formula, space group, case, theory, result, experiment
Cs2NiCrS4, C2, -, r2SCAN meta-GGA, volume per atom 28 Å³/atom, -
beta-CrPO4, Cmcm, "double counting: following, kelvin: 600", "PBEsol+DMFT at 600 K, paramagnetic", "Eg (DMFT, paramagnetic) 2.8 eV; maximum persistent local magnetic moment along one axis in the paramagnetic state (DMFT) 3.0 Bohr magnetons; largest instantaneous local magnetic moment along one axis from DMFT 3.08 Bohr magnetons", -
EuIr3B2, P6/mmm, -, r2SCAN meta-GGA, ρ_calc 15.33 g cm⁻³; energy above the lowest-energy combination of other phases 28 meV per atom; cohesive energy Ec 6.64 eV/atom; D(EF) 0.55 per eV per atom, -
NaMnAlAs2, I-4m2, -, r2SCAN meta-GGA, E_form -0.6 eV/atom, -
NaLaTe2, R-3m, -, DFT (PBE), volume per atom 35 Å³/atom, -
MgHf3H8, Pm-3m, -, r2SCAN meta-GGA, E_form -0.5 eV/atom, -
TlScSe2, P63/mmc, -, r2SCAN meta-GGA, E_form -1.4 eV/atom, -
CsOsCl6, R-3, -, HSE06 hybrid DFT, net spin moment 0.0 μ_B/atom, -
BiTeI, Pnma, -, vdW-DF3-opt2, ρ_calc 7.03 g cm⁻³; energy above the lowest-energy combination of other phases 34 meV per atom, BiTeI (P3m1): density = 6.91 g/cm³ (experimental density)
HfTiSi, I4/mmm, -, DFT (PBE), maximum on-site magnetic moment 0.05 Bohr magnetons; spontaneous magnetization 0.02 T; absolute value of the spin polarization at EF 0.0 %, -
LaPd2Bi2, P4/nmm, -, r2SCAN meta-GGA, ρ_calc 10.26 g cm⁻³; energy above the lowest-energy combination of other phases 73 meV per atom; cohesive energy Ec 4.05 eV/atom; D(EF) 0.44 per eV per atom, -
K2CaPdF6, R-3, -, r2SCAN meta-GGA, net spin moment 0.0 μ_B/atom, -